DFT results

Compound	Symmetry	Functional	Result
TaV2InC2	P63/mmc, No. 194	DFT-r2SCAN	average Bader charge of Ta 1.88 e; average Bader charge of V 1.19 e; average Bader charge of In -0.48 e; average Bader charge of C -1.90 e
Sr3Ag2Fe2O5Se2	I4/mmm, No. 139	DFT-r2SCAN	average Bader charge of Ag 0.26 e; average Bader charge of Sr 1.58 e; average Bader charge of Fe 1.73 e; average Bader charge of O -1.34 e; average Bader charge of Se -1.01 e
V5Cr	Cmmm, No. 65	DFT-r2SCAN	average Bader charge of V 0.12 e; average Bader charge of Cr -0.61 e
Pd5Au5In2	C2/m, No. 12	DFT-r2SCAN	average Bader charge of Pd -0.14 e; average Bader charge of Au -0.23 e; average Bader charge of In 0.93 e
LaTiTaO6	Pna21, No. 33	DFT-r2SCAN	average Bader charge of La 2.23 e; average Bader charge of Ti 2.36 e; average Bader charge of Ta 3.01 e; average Bader charge of O -1.27 e
Cs3In2Cl7	I4/mmm, No. 139	r²SCAN+rVV10	average Bader charge of Cs 0.88 e; average Bader charge of In 1.26 e; average Bader charge of Cl -0.74 e
Y2Rh5CuB2	P4/mbm	DFT-r2SCAN	average Bader charge of Y 1.69 e; average Bader charge of Rh -0.60 e; average Bader charge of Cu -0.01 e; average Bader charge of B -0.18 e
Rb2WF7	C2/c	r²SCAN+U	average Bader charge of Rb 0.93 e; average Bader charge of W 3.17 e; average Bader charge of F -0.72 e
La6Sn2NF	Fm-3m, No. 225	r²SCAN+rVV10	average Bader charge of La 1.10 e; average Bader charge of Sn -1.92 e; average Bader charge of N -1.85 e; average Bader charge of F -0.91 e
Sc3Ta3Ru10B4	Amm2, No. 38	DFT-r2SCAN	average Bader charge of Sc 1.61 e; average Bader charge of Ta 1.32 e; average Bader charge of Ru -0.75 e; average Bader charge of B -0.32 e
NaTb(SO4)2·H2O	P3121, No. 152	DFT-r2SCAN	average Bader charge of Na 0.91 e; average Bader charge of Tb 2.35 e; average Bader charge of H 0.63 e; average Bader charge of S 4.10 e; average Bader charge of O -1.41 e
BiPdSnO6	P-31c, No. 163	DFT-r2SCAN	average Bader charge of Bi 2.29 e; average Bader charge of Pd 1.55 e; average Bader charge of Sn 2.55 e; average Bader charge of O -1.06 e
CrPd14In	P4/mmm, No. 123	DFT-r2SCAN	average Bader charge of Cr 1.04 e; average Bader charge of Pd -0.14 e; average Bader charge of In 0.90 e
CuAlGe2S6	C2/c, No. 15	DFT-r2SCAN	average Bader charge of Cu 0.59 e; average Bader charge of Al 2.34 e; average Bader charge of Ge 1.41 e; average Bader charge of S -0.96 e
Pt2NbGe	Pmma, No. 51	DFT-r2SCAN	average Bader charge of Pt -0.78 e; average Bader charge of Nb 1.38 e; average Bader charge of Ge 0.18 e
Ba2Ir2ZnSn3	Cm, No. 8	DFT-r2SCAN	average Bader charge of Ba 1.25 e; average Bader charge of Ir -1.42 e; average Bader charge of Zn 0.15 e; average Bader charge of Sn 0.07 e